Simulation summary

PBE0-D3(BJ) run on the gas-phase reaction Zr(hmds)(OMe)3 → Zr(OMe)3 + hmds, hmds: bis(trimethylsilyl)amido finished: Zr-N internuclear distance to the outgoing ligand in the undissociated reactant = 2.081 angstrom, Σ(Wiberg-Mayer bond orders) to the leaving ligand = 0.83, relaxed bond force constant k_relaxed for the bond that dissociates = 237 N/m, Bader charge of the leaving ligand in the reactant = -0.63 e, electronic bond dissociation energy without fragment relaxation = 482 kJ mol⁻¹